## rutile GeO2, started as Pnnm
r2SCAN+D3(BJ) results
relative energy (rutile phase = 0): 0.000 meV/atom

## SnO2 (P6222)
rigid-ion Morse (force field) results
relative energy (rutile phase = 0): 521.2 meV/atom

## fluorite TiO2 (Fm-3m)
GFN1-xTB (tight binding) results
relative energy (rutile phase = 0): 366.8 meV/atom

## γ-H2Mg (Pbcn), started as Pca21
DFT-PBEsol results
relative energy (rutile phase = 0): -2.12 meV/atom

## RuO2 (Pa-3)
DFT (LDA) results
remark: doubtful: it includes the strain energy of another functional's geometry
relative energy (rutile phase = 0): 28.77 meV/atom

## CrO2 (Pbcn)
MACE-MPA-0 (machine-learned potential) results
relative energy (rutile phase = 0): 19.28 meV/atom

## O2Pd (Fm-3m)
MACE-MPA-0 (machine-learned potential) results
relative energy (rutile phase = 0): 244.7 meV/atom

## ZnF2 (Fm-3m)
rSCAN results
remark: doubtful: it includes the strain energy of another functional's geometry
relative energy (rutile phase = 0): 128.0 meV/atom

## HfO2 (P3121)
DFT-PBEsol results
relative energy (rutile phase = 0): 347.7 meV/atom

## rutile MgF2 (P42/mnm), started as Pnnm
SevenNet-l3i5 (machine-learned potential) results
relative energy (rutile phase = 0): 0.000 meV/atom

## MoO2 (Fm-3m)
PET-OMat-S (machine-learned potential) results
relative energy (rutile phase = 0): -18.08 meV/atom

## NbO2 (Fm-3m)
DFT-PBE results
remark: doubtful: it includes the strain energy of another functional's geometry
relative energy (rutile phase = 0): 231.3 meV/atom